Simulation summary

## Ba₂CaSiO in C2/m
DFT (r2SCAN) results
density: 4.296 g/cm3
average nearest-neighbour interatomic distance: 2.707 angstrom
lattice constant a: 9.676 angstrom
b: 10.64 angstrom
unit cell dimension c: 7.226 angstrom
conventional unit cell angle β: 131.8 degrees

## MnAu₃S₄ in I4̄2m
DFT (PBEsol) results
density: 7.947 g/cm3
average nearest-neighbour interatomic distance: 2.255 angstrom
lattice constant a: 5.530 angstrom
unit cell dimension c: 10.58 angstrom
average distance between Au and its 4 nearest neighbours: 2.441 angstrom

## CdGa2O4 in Imma
hybrid DFT (HSE06) results
density: 6.598 g/cm3
average nearest-neighbour interatomic distance: 1.944 angstrom
lattice constant a: 5.957 angstrom
b: 6.203 angstrom
unit cell dimension c: 8.605 angstrom
average distance between Cd and its 6 nearest neighbours: 2.230 angstrom
observed: CdGa2O4 (spinel, Fd-3m): density 6.62 g/cm³ (X-ray density)

## potassium azide in P4/mmm
DFT (r2SCAN) results
density: 1.965 g/cm3
average nearest-neighbour interatomic distance: 1.622 angstrom
lattice constant a: 3.547 angstrom
unit cell dimension c: 5.449 angstrom
average distance from the K site to its 8 nearest neighbors: 2.944 angstrom
observed: KN3 (I4/mcm): density 2.04 g/cm³ (293 K)

## PdCu2 in P-3m1
DFT (r2SCAN) results
density: 10.11 g/cm3
average nearest-neighbour interatomic distance: 2.544 angstrom
lattice constant a: 2.662 angstrom
unit cell dimension c: 6.254 angstrom
average distance from the Cu site to its 12 nearest neighbors: 2.614 angstrom

## ZnAl2S4 in P-42m
hybrid DFT (HSE06) results
density: 2.830 g/cm3
average nearest-neighbour interatomic distance: 2.281 angstrom
lattice constant a: 5.176 angstrom
unit cell dimension c: 5.422 angstrom
average distance from the Zn site to its 4 nearest neighbors: 2.351 angstrom
observed: ZnAl2S4 (P63mc): density 2.6 g/cm³

## BiSbTi₄O₁₁ in Cm
hybrid DFT (HSE06) results
density: 5.647 g/cm3
average nearest-neighbour interatomic distance: 1.912 angstrom
lattice constant a: 14.80 angstrom
b: 3.737 angstrom
unit cell dimension c: 10.17 angstrom
conventional unit cell angle β: 133.1 degrees

## Mn₂CuGe in P4/mmm
DFT (r2SCAN) results
density: 7.792 g/cm3
average nearest-neighbour interatomic distance: 2.638 angstrom
lattice constant a: 3.768 angstrom
unit cell dimension c: 3.692 angstrom
average distance from the Mn site to its 12 nearest neighbors: 2.647 angstrom